Calculated properties

At the GFN1-xTB (tight binding) level, Al4As5Ga6P3Sb2 (C2, #5) shows a formation energy referenced to the Imm2 phases of Ga3Al2P4Sb and Ga3Al2As4Sb of -5.610 meV per atom.